ZrW2Si6 in C222 / DFT-PBEsol / bulk modulus B0: 196 GPa
CsIrSe2 in P-3m1 / SevenNet-l3i5 (machine-learned potential) / bulk modulus B0: 54 GPa